First-principles data

compound, space group, system, theory, remark, result
monoclinic OsSbSe, P2_1/c, missing Sb atom, r2SCAN with HSE06 band edges, -, unpaired-electron count n_unp at a net charge of +1 0.00; unpaired-electron count n_unp at a net charge of 0 1; unpaired-electron count n_unp at a net charge of -1 0.00; unpaired-electron count n_unp at a net charge of -2 1; unpaired-electron count n_unp at a net charge of -3 2
tetragonal Sc2SbTe, P4/mmm, "(100) facet, outermost layer half a layer of ScSb, subsurface ScTe", r2SCAN+rVV10, -, surface energy γ 0.91 J/m^2
Ga0.633Ru0.367Sb, F-43m, random alloy, r2SCAN+rVV10, "The cell didn't keep the structure that is given, since its atoms moved up to 2.6 Å from their sites and it was strained by 10%, so its values are those of a distorted form", mean atomic volume 24.1 Å³/atom
stannite copper magnesium tin sulfide, -, "Sb replacing Sn, in the growth regime where the defect forms most readily", r2SCAN with HSE06 band edges, -, formation energy E_f of the defect with charge +1 for a Fermi level at the top of the valence band 0.32 eV; formation energy E_f of the defect with charge 0 for a Fermi level at the top of the valence band 1.10 eV; formation energy E_f of the defect with charge -1 for a Fermi level at the top of the valence band 2.42 eV
orthorhombic CdCu2SiSe4, Pmn2_1, "P replacing Si, in the growth regime where the defect forms most readily", r2SCAN with HSE06 band edges, -, formation energy E_f of the defect with charge +1 for a Fermi level at the top of the valence band 0.89 eV; formation energy E_f of the defect with charge 0 for a Fermi level at the top of the valence band 1.93 eV; formation energy E_f of the defect with charge -1 for a Fermi level at the top of the valence band 3.13 eV
tetragonal Ru2LaSi2, I4/mmm, "(101) facet, outermost layer half a layer of La, subsurface Ru", DFT-r2SCAN, -, vertical relaxation of surface lanthanum (negative towards the centre of the slab) -0.27 Å
monoclinic Sc5SbTe5, C2/m, -, r2SCAN+rVV10, -, mean atomic volume 27.0 Å³/atom
MnP-type palladium monosilicide, Pnma, "(001) facet, outermost layer Si, subsurface Pd", DFT-r2SCAN, -, vertical relaxation of surface silicon (negative towards the centre of the slab) -0.13 Å
hexagonal magnesium boronitride, P6_3/mmc, "(11-20) facet, outermost layer Mg3BN3, subsurface Mg3BN3", DFT-r2SCAN, -, azimuthally averaged tensile surface stress 0.0 N/m
monoclinic Ni3CoSi4, P2_1/m, "one cobalt and one nickel atom with their lattice sites swapped, charge: 0", DFT-r2SCAN, -, E_f (close antisite pair) -0.03 eV
monoclinic Sn2Cd2AsP3, C2, "Sn on the Cd site, in the growth regime where the defect forms most readily", r2SCAN+rVV10 with HSE06 band edges, further charges may be stable, formation energy E_f of the defect with charge +2 for a Fermi level at the top of the valence band -0.59 eV; formation energy E_f of the defect with charge +1 for a Fermi level at the top of the valence band 0.35 eV; formation energy E_f of the defect with charge 0 for a Fermi level at the top of the valence band 1.32 eV
Bi3O5, C2/m, "(110) surface, ending in O over Bi", DFT-r2SCAN, -, surface energy γ 0.52 J/m^2
BaAgP, P63/mmc, "(10-12) surface, ending in AgP over 2 Ba, from the bulk band edges", r2SCAN+rVV10, -, CBM depth below vacuum 2.50 eV
orthorhombic Hg2Rb, Imma, "(101) facet, outermost layer 2 Hg, subsurface Rb", DFT-r2SCAN, -, azimuthally averaged tensile surface stress -0.1 N/m
monoclinic Ac3Si2S8I, C2/c, "Zr replacing Ac, crystallographic site 8f, atomic coordinates (0.2, 0.38, 0.68)", r2SCAN+rVV10 with HSE06 band edges, -, "zero-phonon transition energy for hole capture by the q = 0 defect 2.06 eV; reorganisation energy λ for hole capture by a centre of charge 0 0.40 eV; average phonon energy ⟨ħω⟩ for hole trapping at a defect of charge 0 33 meV; lower-bound estimate of the Huang–Rhys parameter S for hole trapping in charge state 0 12.0; ΔE_b (classical, nonradiative hole capture, q = 0) 1.72 eV; PL band maximum ħω_max for radiative capture of a VBM hole in charge state 0 1.66 eV"
YbSiTe3, R-3, -, r2SCAN+rVV10, -, Yb-projected spin moment magnitude from a calculation with spin-orbit coupling 0.46 μ_B
tetragonal Hf3SiO8, I-42m, "interstitial Hf, in the growth regime where the defect forms most readily", r2SCAN with HSE06 band edges, further charges may be stable, formation energy E_f of the defect with charge +4 for a Fermi level at the top of the valence band -10.30 eV; formation energy E_f of the defect with charge +3 for a Fermi level at the top of the valence band -5.96 eV; formation energy E_f of the defect with charge +2 for a Fermi level at the top of the valence band -2.55 eV; formation energy E_f of the defect with charge +1 for a Fermi level at the top of the valence band 2.50 eV; formation energy E_f of the defect with charge 0 for a Fermi level at the top of the valence band 7.67 eV
monoclinic Hf2S3, Cc, "(30-1) facet, outermost layer Hf2S3, subsurface Hf2S3", DFT-r2SCAN, -, work function φ 4.39 eV
ZnAlON, Pmc21, C on N's site, r2SCAN with HSE06 band edges, -, donor level (+/0) above E_v 0.87 eV; donor level (+/0) below E_c 2.57 eV; acceptor level (0/−) above E_v 1.85 eV; acceptor level (0/−) below E_c 1.60 eV
epsilon-HfH2, I4/mmm, dilute Zn solute, DFT-r2SCAN, it replaces Hf, solution energy E_sol at solute saturation 3.07 eV; solute relaxation volume -1.6 Å³ per solute atom
orthorhombic dilithium cuprate, Immm, "(101) facet, outermost layer Li, subsurface O, from the bulk band edges", DFT-r2SCAN, -, ionization energy 4.66 eV
orthorhombic Cu2SrO3, Cmmm, "one copper and one strontium atom with their lattice sites swapped, charge: 0", DFT-r2SCAN, "ends as another defect, in which an exchanged atom lies far from the site that it was given", E_f (close antisite pair) 2.49 eV
trigonal NaTb(SO4)2·H2O, P3_121, "(10-10) facet, outermost layer O, subsurface 3 O, from the bulk band edges", DFT-HSE06, 4f levels left out, ionization energy 8.93 eV
rhombohedral lanthanum aluminium oxide, R-3c, pair made of Sr replacing La and a missing Al atom, DFT-HSE06, the host may rearrange around Sr_La–v_Al(0), pair binding energy for neutral pair from neutral constituents (isolated defects minus complex) 1.49 eV
orthorhombic uranyl dichloride, Pnma, interstitial U, r2SCAN with HSE06 band edges, further charges may be stable, transition level (4+/3+) above E_v 0.51 eV; transition level (4+/3+) below E_c 2.92 eV; triple donor level (3+/2+) above E_v 1.05 eV; triple donor level (3+/2+) below E_c 2.38 eV; double donor level (2+/+) above E_v 1.82 eV; double donor level (2+/+) below E_c 1.61 eV
Zr2N2Se, P63/mmc, Fe on Zr's site, r2SCAN with HSE06 band edges, further charges may be stable, zero-phonon line energy E_ZPL for capture of an electron by the defect with charge 0 0.94 eV; relaxation energy for electron capture in charge state 0 0.43 eV; average phonon energy for electron capture in charge state 0 66 meV; lower bound on the HR factor for electron capture at charge 0 6.5; classical CC-diagram barrier to nonradiative electron trapping by a defect of charge 0 0.15 eV; emission peak energy for radiative electron capture in charge state 0 0.50 eV
orthorhombic SnTi3C, Cmcm, "neutral missing Sn atom, Sn-rich limit", DFT-r2SCAN, -, formation enthalpy 3.16 eV
rhombohedral GeAs2Te4, R-3m, "(10-110) facet, outermost layer Te, subsurface As", r2SCAN+rVV10, -, vertical relaxation of surface tellurium (negative towards the centre of the slab) -0.07 Å
trigonal Cr2Mn3Te8, P-3m1, "(10-11) facet, outermost layer 2 Te, subsurface Mn2Cr", r2SCAN+rVV10, -, work function φ 5.05 eV
emplectite (CuBiS2), -, "Mg replacing Cu, in the growth regime where the defect forms most readily", r2SCAN+rVV10 with HSE06 band edges, further charges may be stable, energy of defect formation with the Fermi level at the gap centre 0.62 eV
monoclinic HfO2, P21/c, Lu on Hf's site next to Sr on Hf's site, DFT-HSE06, -, metastable triple acceptor level (2−/3−) above E_v 1.45 eV; metastable triple acceptor level (2−/3−) below E_c 4.23 eV
L12 Fe3Ge, -, "(100) facet, outermost layer 2 Fe, subsurface FeGe and, on the other side, outermost layer FeGe, subsurface 2 Fe", DFT-r2SCAN, -, surface energy averaged over both terminations 2.08 J/m^2; mean direction-averaged surface stress (tensile positive) 2.3 N/m